amorphous SiO2 with 4.1 OH per nm², band of the O-C stretch of CH3 bonded to O (the 2nd highest in wavenumber of 3 such; one mode per cell) at the reacting site before the step O-H* + O-Hf(OMe)3* → (O)2Hf(OMe)2* + MeOH (earlier: Hf(OMe)4 monomer binds at O-H and loses OMe as MeOH), 1.5 nm² cell / r2SCAN+rVV10 (remark: such values missed their lab check in r2SCAN+rVV10; one small patch, and a learned potential made the glass) / harmonic vibrational frequency 1141 cm^-1 / harmonic wavenumber with deuterium substituted for hydrogen 1145 cm^-1
Ge(100)-(2×1) surface made up of H–Ge–Ge–OH dimers with all OH groups on one side of the row, band of the rock of CH3 bonded to Si (mixed with the antisymmetric Si-C stretch of CH3 bonded to Si; the 3rd highest in wavenumber of 3 such; 2 modes per cell) at the reacting site after the step O-H* + SiMe3(NMe2) → O-SiMe3* + HNMe2, supercell cross-section 1.3 nm² / r2SCAN+rVV10 (remark: the product may have lower forms) / intensity-weighted centroid of the harmonic frequencies 682 cm^-1 / harmonic wavenumber with deuterium substituted for hydrogen 534 cm^-1
(10-10) surface of GaN with one NH2 group bonded to each outermost gallium and one hydrogen atom to each outermost nitrogen, band of the twist of NH2 bonded to Ga and Hf (mixed with the rock of NH2 bonded to Ga; one mode per cell) at the reacting site after the step N-H* + HfCl4 → N-HfCl3* + HCl, supercell cross-section 1.0 nm² / r2SCAN+rVV10 (remark: the product may have lower forms) / harmonic vibrational frequency 913 cm^-1 / harmonic wavenumber with deuterium substituted for hydrogen 657 cm^-1
polar orthorhombic HfO2 (Pca2_1, no. 29), yttrium incorporated on the hafnium sublattice next to hydrogen at an interstitial site, charge +1, C1 symmetry, local vibrational mode: the 2nd highest of 2, a bend or wag of H across its bond to O / DFT-r2SCAN / harmonic frequency 965 cm^-1 / harmonic LVM frequency with one ¹⁶O located 0.97 Å from the defect H replaced by ¹⁸O 963 cm^-1